[SevenNet-l3i5 (machine-learned potential)] tetragonal TaVTi4Ga2 (#139), biaxially strained by -1% in the (001) plane (remark: doubtful: it relaxed to a cell whose proportions differ from the given one's by over 8%): energy difference ΔE with respect to the unstrained lattice = 0.335 meV per atom, average in-plane stress (σxx + σyy)/2 (tensile > 0) = -0.318 GPa
[AM05] trigonal CaVZnF6 (#149) (remark: without LO-TO splitting): ω_max(Γ) = 442 cm^-1